Calculated properties

(101)-oriented α-cristobalite SiO₂ with a single-silanol surface concentration of 4.9 × 10¹⁴ cm⁻², C atom (in C2H7GaN; bonded to 2 H, C and Ga) of the adsorbed product of the step O-GaEt2* + NH3 → O-GaEt(NH2)* + C2H6 (earlier: GaEt3 binds at O-H and loses Et as C2H6), adsorption density 0.61 nm⁻² | r2SCAN on r2SCAN+rVV10 geometries (remark: the product may have lower forms) | Bader charge of C (ground state) -0.34 e | Bader charge of C (with the core hole, counting its charge) -1.17 e | adsorbate's gain of Bader electrons with the core hole (which overstates the charge transfer) 0.14